First-principles data

Compound & Symmetry & Case & Functional & Remark & γ$_{surf}$ [J/m2] \\
\hline
Zr$_{4}$FeGa intermetallic & P4/mcc, #124 & (110) slab, thickness t = 9.1 Å & N12 & doubtful: it includes the strain energy of another functional's geometry & 1.69 \\